Computed values

In2MgGeN4 (I-42m), at T = 600 K by r2SCAN meta-GGA -> lattice thermal conductivity (a) 27 W/(m K), lattice thermal conductivity (b) 27 W/(m K), lattice thermal conductivity (c) 25 W/(m K)
RhHgKCl6 (P-31c) by r2SCAN+rVV10 (remark: has imaginary modes) -> most imaginary phonon frequency -11 cm-1, highest phonon frequency 334 cm-1, highest longitudinal phonon frequency at gamma 334 cm-1